Calculated properties

## amorphous InGaZnO4, In atom (neighbours O at 2.05, 2.06, 2.16 and 2.25 Å; nearest metal In at 3.15 Å; 2.19 Å from the defect) at an O vacancy (charge +1; the missing O was bonded to 2 In and 1 Zn; nearest metals In at 1.9 Å, In at 2.2 Å, Zn at 2.5 Å, Ga at 3.4 Å and Ga at 3.6 Å)
HSE06 on r2SCAN geometries results
remark: not checked against measurements; a learned potential made the glass; this method's Ga and In couplings were 30 to 70% too small in two measured radicals; the isotropic part lacks core polarization; this form is never the stable one in HSE06
¹¹⁵In Fermi contact hyperfine coupling: 1018 MHz
¹¹⁵In hyperfine coupling tensor principal component (smallest in magnitude): 974 MHz
second-strongest principal hyperfine coupling to the indium-115 nucleus: 977 MHz
principal value of A(¹¹⁵In) with the largest magnitude: 1103 MHz